Simulation summary

InScO3 (space group C2/m), +2% biaxial strain in the (010) plane by PBE → average in-plane normal stress (+ tensile, − compressive) 5.258 GPa
MoS2Se2Ta (space group P3m1), P = 1.5 GPa by PBE+D3(BJ) → volume per atom 18.8 A^3/atom
ordered Si0.5Ge0.5 (space group Pm), biaxially strained by +2% in the (001) plane by PET-OMAD-S (machine-learned potential) → volume per atom 21.9 A^3/atom
Co2InTb2 (space group P4/mbm) by PBE → formation enthalpy -0.28 eV/atom
WTaSiN (space group Pmm2) by LDA → volume per atom 12.9 A^3/atom
ordered Hf0.75Ti0.25C (space group P4/mmm) by PET-MAD-S 1.6 (machine-learned potential) (remark: without LO-TO splitting) → maximum zone-center phonon frequency (no LO-TO splitting) 693 cm-1
ordered Si0.5Ge0.3Sn0.2 (space group R3m), +1.5% (0001) biaxial strain, out-of-plane dimension fixed by r2SCAN+rVV10 → mean density of states in a window of roughly ±0.2 eV centred on E_F 0.032 states/eV per atom
CrN2Nb (space group P4/mmm), +1.6% [001] uniaxial strain by PBEsol → volume per atom 9.8 A^3/atom